First-principles data

PBEsol on HSE06 geometries gives the point defect Mg_Si in 4H-silicon carbide (4H polytype, charge 0, spin 1, on the quasi-cubic site of Si, about Cs symmetry, nucleus: C with 4 Si at 1.88 to 1.90 Å, 5.47 Å from the atom with the most spin, mean of 2 alike) an isotropic HFCC for ¹³C of 3.20 MHz, a ¹³C anisotropic hyperfine parameter b (A∥ = a + 2b) of 4.28 MHz and a N↑ − N↓ in the atom's Voronoi cell of 0.082 electrons.